Computed values

With DFT-r2SCAN, we obtain for an O atom (bonded to 1 In and 2 Ga; 1.71 Å from the defect) at interstitial H (charge -1; as a hydroxyl; nearest metals Zn at 2.5 Å, Ga at 2.6 Å, Ga at 2.6 Å, Zn at 2.7 Å and In at 3.0 Å) in non-crystalline InGaZnO4 (remark: not checked against measurements; a learned potential made the glass; it may ionize in a larger cell; metals trap two of the electrons, and in HSE06 such forms are almost never as stable as charge +1; includes a lasting rearrangement of the glass; without the cell's charged background, about 0.2 eV higher per unit of positive charge; with the core hole its sign may differ) an O 1s binding energy shift in the initial-state approximation, relative to the O mean in the pristine film of 0.38 eV and an O 1s binding energy shift in the initial-state approximation, relative to the same atom without the defect of 0.59 eV.